Computed values

ordered TaSi0.75Ge0.25 (Pmmm)
functional: PBE
heat of formation: -0.18 eV/atom